DFT results

formula, space group, system, method, result
CdHgZn2Te2Se2, "P1, triclinic", on the lattice of MgHgZn2Te2Se2, PBEsol, theoretical smallest direct gap 0.365 eV
La4As2SbBi, "P2/m, monoclinic", +1.2% uniaxial strain along [100], r2SCAN, "density of states within about 0.2 eV of the Fermi level 0.072 states/eV per atom; energy relative to the unstrained cell 1.078 meV/atom; uniaxial stress, positive in tension 0.913 GPa"